Simulation summary

With HSE06 on r2SCAN geometries, we obtain for an O atom (bonded to 1 In, 1 Ga and 1 Zn; 2.61 Å from the defect) at an O vacancy holding one H (charge +1; as H on metal; the missing O was bonded to 1 In, 1 Ga and 1 Zn; nearest metals Ga at 1.8 Å, Zn at 1.9 Å, In at 2.2 Å, Zn at 3.2 Å and Ga at 3.2 Å) in amorphous InGaZnO4 quenched at 270 K/ps (remark: such values missed their lab check; a learned potential made the glass) a C_Q(¹⁷O) of 5.59 MHz.
With r2SCAN with semicore states, we obtain for an O atom (bonded to 1 In and 2 Ga at 1.80 to 2.08 Å) in amorphous In-Ga-Zn-O (In:Ga:Zn = 1:3:2) (quenched, defect-free, sample ID 4) (remark: such values missed their lab check; a learned potential made the glass) a C_Q(¹⁷O) of 5.01 MHz.
Calculations on an O atom (bonded to 3 Zn; 3.23 Å from the defect) at an O vacancy (charge 0; the missing O was bonded to 1 Ga and 2 Zn; nearest metals Ga at 1.5 Å, Zn at 1.6 Å, Zn at 2.0 Å, Ga at 3.1 Å and Zn at 3.6 Å) in amorphous GaZnO_x (Ga/Zn = 1/2) with HSE06 on r2SCAN geometries (remark: such values missed their lab check; a learned potential made the glass) yield a C_Q(¹⁷O) of 3.79 MHz.
With DFT-r2SCAN, we obtain for an O atom (bonded to 2 In, 1 Ga and 1 Zn; 2.64 Å from the defect) at an O vacancy (charge +2; the missing O was bonded to 2 In, 1 Ga and 1 Zn; nearest metals Zn at 2.0 Å, In at 2.2 Å, Ga at 2.3 Å, In at 2.6 Å and Zn at 3.1 Å) in amorphous In-Ga-Zn-O (In:Ga:Zn = 4:2:3) (remark: such values missed their lab check; a learned potential made the glass; the sign means little, as η is near 1) a C_Q(¹⁷O) of -1.62 MHz and a ηQ of 0.96.
With DFT-r2SCAN, we obtain for an O atom (bonded to 1 In, 1 Ga and 2 Zn at 1.84 to 2.33 Å) in amorphous In-Ga-Zn-O (In:Ga:Zn = 2:1:2) (quenched, defect-free, sample ID 4) (remark: such values missed their lab check; a learned potential made the glass) a C_Q(¹⁷O) of -3.88 MHz and a ηQ of 0.56.
Calculations on an O atom (bonded to 2 In and 1 Ga; to 2 In and 2 Ga without the defect; 2.37 Å from the defect) at interstitial H (charge +1; as a hydroxyl; nearest metals Ga at 2.4 Å, In at 2.7 Å, In at 2.7 Å, Ga at 2.9 Å and Ga at 3.1 Å) in amorphous In-Ga-Zn-O (In:Ga:Zn = 4:1:1) with HSE06 on r2SCAN geometries (remark: such values missed their lab check; a learned potential made the glass) yield a C_Q(¹⁷O) of 3.20 MHz.
Calculations on an O atom (bonded to 3 Ga; 2.76 Å from the defect) at interstitial H (charge -1; as H on metal; nearest metals Ga at 1.6 Å, Ga at 2.5 Å, Ga at 2.8 Å, Ga at 3.0 Å and Ga at 3.3 Å) in amorphous GaZnO_x (Ga/Zn = 5/1) with LAK on r2SCAN geometries (remark: such values missed their lab check; a learned potential made the glass; usually not the lowest form at this charge) yield a C_Q(¹⁷O) of 5.09 MHz.
With LAK on r2SCAN geometries, we obtain for an O atom (bonded to 2 In and 2 Zn; 3.03 Å from the defect) at an O vacancy (charge +2; the missing O was bonded to 2 In and 1 Zn; nearest metals In at 2.1 Å, Zn at 2.2 Å, In at 2.3 Å, Zn at 2.9 Å and In at 2.9 Å) in amorphous InZnO_x (In/Zn = 1/1) (remark: such values missed their lab check; a learned potential made the glass) a C_Q(¹⁷O) of -3.06 MHz.
Calculations on an O atom (neighbours Zn at 1.86 Å (which has 3 O), Zn at 1.89 Å (3 O), Zn at 1.94 Å (5 O); 2.99 Å from the defect) at interstitial H (charge -1; as H on metal; nearest metals Zn at 1.6 Å, Zn at 1.9 Å, Zn at 2.4 Å, Zn at 2.4 Å and Zn at 2.9 Å) in amorphous InZnO_x (In/Zn = 1/5) with LAK on r2SCAN geometries (remark: such values missed their lab check; a learned potential made the glass; usually not the lowest form at this charge; the sign means little, as η is near 1) yield a C_Q(¹⁷O) of -3.20 MHz and a ηQ of 0.87.
Calculations on an O atom (bonded to 2 In and 2 Zn at 1.91 to 2.50 Å) in amorphous In-Ga-Zn-O (In:Ga:Zn = 5:1:3) (quenched, defect-free, sample ID 4) with LAK on r2SCAN geometries (remark: such values missed their lab check; a learned potential made the glass) yield a C_Q(¹⁷O) of -2.62 MHz.
With LAK on r2SCAN geometries, we obtain for an O atom (bonded to 3 Ga; 2.62 Å from the defect) at an O vacancy holding two H (charge 0; as two H on metals; the missing O was bonded to 3 Ga; nearest metals Ga at 2.0 Å, Ga at 2.0 Å, Ga at 2.5 Å, Ga at 3.2 Å and Ga at 3.6 Å) in amorphous InGaO_x (In/Ga = 1/5) (remark: such values missed their lab check; a learned potential made the glass; the sign means little, as η is near 1) a C_Q(¹⁷O) of 3.58 MHz.